Simulation summary

| crystal | space group | theory | result |
|---|---|---|---|
| KLa3S2F6 | P4mm | HSE06 hybrid DFT | calculated minimum vertical gap between the valence and conduction bands 2.31 eV |
| Br5 S3 Sb3 Sn1 | P1 | r2SCAN+rVV10 | calculated minimum vertical gap between the valence and conduction bands 1.96 eV |
| Ba7Al2Se9 | P312 | r2SCANh | calculated minimum vertical gap between the valence and conduction bands 2.41 eV; calculated band-gap energy (incl. SOC) 2.33 eV; ρ_calc 4.39 g/cc |
| Pb(CO3)2 | R-3 | HSE06 hybrid DFT | calculated minimum vertical gap between the valence and conduction bands 3.67 eV; calculated band-gap energy (incl. SOC) 2.86 eV |
| Bi2 Na3 O6 | C2 | HSE06 hybrid DFT | calculated minimum vertical gap between the valence and conduction bands 1.60 eV |
| N3 Na1 Ta2 | P63/mmc | r2SCAN meta-GGA | calculated minimum vertical gap between the valence and conduction bands 0.10 eV |
| BaCaCuH5 | Ama2 | HSE06 hybrid DFT | calculated minimum vertical gap between the valence and conduction bands 3.18 eV; calculated band-gap energy (incl. SOC) 3.03 eV |
| BeV2F12 | P21 | r2SCAN+U+rVV10 | calculated minimum vertical gap between the valence and conduction bands 3.48 eV |
| Cd1 K2 O2 | Pbcn | HSE06 hybrid DFT | calculated minimum vertical gap between the valence and conduction bands 2.84 eV |
| Cs1 Cu1 La2 Se4 | Cmcm | HSE06 hybrid DFT | calculated minimum vertical gap between the valence and conduction bands 1.95 eV; calculated band-gap energy (incl. SOC) 1.86 eV; ρ_calc 5.36 g/cc; E_compound − E_competing phases -18 meV per atom |
| Ir1 O3 Y1 | Pnma | HSE06 hybrid DFT | calculated minimum vertical gap between the valence and conduction bands 2.80 eV; calculated band-gap energy (incl. SOC) 2.66 eV; ρ_calc 9.55 g/cc; E_compound − E_competing phases 51 meV per atom |
| ordered CaAg2Sn1.5Ge0.5Cl8 | P1 | HSE06 hybrid DFT | calculated minimum vertical gap between the valence and conduction bands 3.30 eV |
| Al1 As4 Ga2 Tl1 | I-4 | HSE06 hybrid DFT | calculated minimum vertical gap between the valence and conduction bands 0.90 eV; calculated band-gap energy (incl. SOC) 0.77 eV |
| gunningite (ZnSO4·H2O) | - | r2SCAN meta-GGA | calculated minimum vertical gap between the valence and conduction bands 5.25 eV |
| As1 Cu1 Na2 | Cmcm | r2SCAN meta-GGA | calculated minimum vertical gap between the valence and conduction bands 0.98 eV |
| As3 F1 O12 Sr5 | P63/m | HSE06 hybrid DFT | calculated minimum vertical gap between the valence and conduction bands 6.13 eV |